DFT results

formula; space group; system; functional; remark; result
copper(II) oxide (CuO); P63mc, #186; (10-10) face, slab thickness = 5.4 Å; MACE-MPA-0 (machine-learned potential); -; surface energy 0.41 J/m²
ordered Zr0.5Ti0.5PCl; Pm, #6; -; rVV10; -; energy of formation -1.15 eV per atom
SnPb3Te2Se2; -; sheet; PBE; doubtful; ionization potential 4.12 eV
ordered NbWS2.5Se1.5; Pm, #6; -; r²SCAN+D3(BJ); doubtful: the average over energy may be far from the value at the Fermi level itself, and can even change the other way; density of states within about 0.4 eV of the Fermi level 0.343 states/eV per atom